Simulation summary

CCHCHC/Rh(100) / rev-vdW-DF2 / shortest C–Rh bond length between adsorbate and surface 2.05 Å / longest carbon-carbon bond length in the adsorbate 1.45 Å / C–H bond length in the adsorbate 1.09 Å